Simulation summary

Na4Mg4SbP3 [Cm] by BLYP (remark: doubtful) → hole effective mass (harmonic mean over directions) 0.291 m_0
TaNb3V2N6 [P3m1] by MACE-MPA-0 (machine-learned potential) → elastic stiffness constant C44 80.57 GPa, Poisson's ratio (Voigt–Reuss–Hill average) 0.325
GaAl3N4 [Pmn21] by CHGNet 0.3.0 (machine-learned potential) → volume 10.9 Å³/atom
ReO3-type WO3 by PBEsol → polycrystalline P-wave velocity 7.764 km/s, aggregate shear-wave velocity V_S 4.334 km/s, Debye temperature from elastic wave velocities 600.1 K; vs experiment: WO3 (phase not stated): Debye temperature 380 K (1 to 55 K, calorimetric, heat capacity)